ωB97M-V/SMD//B3LYP-D4 with no outer waters gives In(C₂H₃O₂)(OH)(H₂O)₄⁺ (aq) (octahedral, singlet, ligand bound by 1 carboxyl O; ligand, in any protonation state: acetate) a HOMO energy level (E_HOMO) of -10.586 eV, an E(LUMO) (may correspond to a diffuse state) of 0.107 eV, a continuum solvation free energy ΔG_solv of -415.1 kJ mol⁻¹ and a dipole moment (origin at the center of mass) of 14.49 D.
ωB97M-V/SMD//B3LYP-D4 with no outer waters predicts that [Co(C₂H₇NO)(H₂O)₄]²⁺ dissolved in water (octahedral, quartet, ligand bound by 1 alcohol OH and 1 amine N, protonated at coordinated alcohol O; ligand, in any protonation state: ethanolamine) has a HOMO energy level (E_HOMO) of -10.034 eV, an E(LUMO) (may correspond to a diffuse state) of 0.455 eV, a continuum solvation free energy ΔG_solv of -864.1 kJ mol⁻¹ and a dipole moment (origin at the center of mass) of 1.83 D.
ωB97M-V/SMD//B3LYP-D4 with no outer waters predicts that the [Cu(C₂HO₄)(H₂O)₂] species in an aqueous medium (roughly seesaw, singlet, ligand bound by 2 carboxyl O, protonated at carboxyl O; ligand, in any protonation state: oxalate) has a HOMO energy level (E_HOMO) of -8.429 eV, an E(LUMO) (may correspond to a diffuse state) of 0.546 eV, a continuum solvation free energy ΔG_solv of -122.2 kJ mol⁻¹ and a net dipole moment of 10.68 D.
ωB97M-V/SMD//B3LYP-D4 with no outer waters predicts that Cu(NO₃)(H₂O)₅⁺ (aq) (octahedral, doublet, ligand bound by 1 O; ligand, in any protonation state: nitrate) has a HOMO energy level (E_HOMO) of -10.658 eV, an E(LUMO) (may correspond to a diffuse state) of -1.080 eV, a continuum solvation free energy ΔG_solv of -400.5 kJ mol⁻¹ and a dipole moment (origin at the center of mass) of 19.65 D.
ωB97M-V/SMD//B3LYP-D4 with no outer waters predicts that Fe(NO₃)₂(H₂O)₄⁺ (aq) (octahedral, sextet, ligand bound by 2 O; ligand, in any protonation state: nitrate) has a HOMO energy level (E_HOMO) of -11.056 eV, an E(LUMO) (may correspond to a diffuse state) of -2.339 eV, a continuum solvation free energy ΔG_solv of -457.0 kJ mol⁻¹ and a dipole moment (origin at the center of mass) of 21.57 D.
ωB97M-V/SMD//B3LYP-D4 with no outer waters predicts that the aqueous species MoO₂(C₄H₃O₅)(OH)²⁻ (distorted octahedral, singlet, ligand bound by 1 alcohol O and 2 carboxyl O; ligand, in any protonation state: L-malate) has a HOMO energy level (E_HOMO) of -9.565 eV, an E(LUMO) (may correspond to a diffuse state) of 0.598 eV, a continuum solvation free energy ΔG_solv of -769.6 kJ mol⁻¹ and a dipole moment (origin at the center of mass) of 4.57 D.
ωB97M-V/SMD//B3LYP-D4 with no outer waters gives Cu(CH₄N₂O)(H₂O)₂⁺ (aq) (distorted T-shaped, singlet, ligand bound by 1 carbonyl O; ligand, in any protonation state: urea) a HOMO energy level (E_HOMO) of -8.879 eV, an E(LUMO) (may correspond to a diffuse state) of 0.475 eV, a continuum solvation free energy ΔG_solv of -269.4 kJ mol⁻¹ and a dipole moment (origin at the center of mass) of 5.22 D.
ωB97M-V/SMD//B3LYP-D4 with no outer waters predicts that Cu(C₃H₅O₃)(H₂O)₄⁺ (aq) (octahedral, doublet, ligand bound by 1 alcohol OH and 1 carboxyl O, protonated at coordinated alcohol O; ligand, in any protonation state: L-lactate) has a HOMO energy level (E_HOMO) of -10.281 eV, an E(LUMO) (may correspond to a diffuse state) of -0.750 eV, a continuum solvation free energy ΔG_solv of -417.2 kJ mol⁻¹ and a dipole moment (origin at the center of mass) of 20.07 D.
ωB97M-V/SMD//B3LYP-D4 with no outer waters gives the aqueous species PbF₄²⁻ (sawhorse geometry, spin singlet) a HOMO energy level (E_HOMO) of -9.125 eV, an E(LUMO) (may correspond to a diffuse state) of 1.220 eV, a continuum solvation free energy ΔG_solv of -900.7 kJ mol⁻¹ and a dipole moment (origin at the center of mass) of 10.23 D.
ωB97M-V/SMD//B3LYP-D4 with no outer waters predicts that [Pb(C₆H₅N₃)(H₂O)₄]²⁺ dissolved in water (roughly square pyramidal, singlet, ligand bound by 1 ring N, protonated at ring N; ligand, in any protonation state: benzotriazole) has a HOMO energy level (E_HOMO) of -9.303 eV, an E(LUMO) (may correspond to a diffuse state) of 0.207 eV, a continuum solvation free energy ΔG_solv of -834.2 kJ mol⁻¹ and a dipole moment (origin at the center of mass) of 4.57 D.
ωB97M-V/SMD//B3LYP-D4 with no outer waters gives [MnF₆]³⁻ in aqueous solution (spin quintet, in an octahedral ligand field) a HOMO energy level (E_HOMO) of -8.764 eV, an E(LUMO) (may correspond to a diffuse state) of 0.440 eV, a continuum solvation free energy ΔG_solv of -1906.3 kJ mol⁻¹ and a dipole moment (origin at the center of mass) of 0.02 D.
ωB97M-V/SMD//B3LYP-D4 with no outer waters predicts that aqueous [Cu(NH3)(OH)] (linear, singlet) has a HOMO energy level (E_HOMO) of -8.851 eV, an E(LUMO) (may correspond to a diffuse state) of 0.802 eV, a continuum solvation free energy ΔG_solv of -96.5 kJ mol⁻¹ and a net dipole moment of 10.01 D.